Simulation summary

At the r2SCAN level, B on Si's site near the interface of pseudomorphic Si0.75Ge0.25 on Si(001) (2.1 Å into the Si0.75Ge0.25 from interface 1, at a site bonded to 4 Si, Fermi level at the VBM of Si0.75Ge0.25, against α-rhombohedral B and Si) (remark: one site in one model; not checked against measurements) shows a formation energy (charge -1) of 0.71 eV.

According to r2SCAN, Mg on Sc's site next to a vacancy of O in cubic Sc2O3 (space group Ia-3) (charge -1, on the Sc site with 6 O at 2.12 Å) (remark: leaves out electrons in basins with no nucleus) has a Bader charge of O (one atom 3.3 Å from the defect's centre) of -1.40 e, a Bader charge of O (one atom 3.4 Å from the defect's centre) of -1.39 e, a Bader charge of Sc (one atom 3.5 Å from the defect's centre) of 2.06 e, a Bader charge of O (one atom 3.5 Å from the defect's centre) of -1.40 e, a Bader charge of Sc (one atom 4.0 Å from the defect's centre) of 2.06 e and a Bader charge of Sc (one atom 4.1 Å from the defect's centre) of 2.06 e.

According to rev-vdW-DF2, the band of the O-H stretch of hydrogen-bonded OH bonded to two Hf (one mode per cell) at the reacting site before the step O-H* + HfCl4 → O-HfCl3* + HCl on a-HfO$_2$ (6.7 OH/nm²) (1.2 nm² per periodic cell) (remark: such values missed their lab check in r2SCAN+rVV10; one small patch, and a learned potential made the glass) has a harmonic wavenumber of 3329 cm-1.

According to r2SCAN, a Zn atom (bonded to 4 O; 3.86 Å from the defect) at an O vacancy with one H 4.2 Å away (charge -1; as H on metal; the missing O was bonded to 1 In and 3 Zn; the metals nearest to the vacant site are Ga at 1.5 Å, In at 1.8 Å, Zn at 2.5 Å, Zn at 2.6 Å and Zn at 3.3 Å) in amorphous In-Ga-Zn-O (In:Ga:Zn = 1:1:4) (remark: such values missed their lab check; a learned potential made the glass; metals trap two of the electrons, and in HSE06 such forms are almost never as stable as charge +1; the sign means little, as η is near 1) has a quadrupole coupling C_Q of ⁶⁷Zn of 21.5 MHz and a field-gradient asymmetry η of 0.93.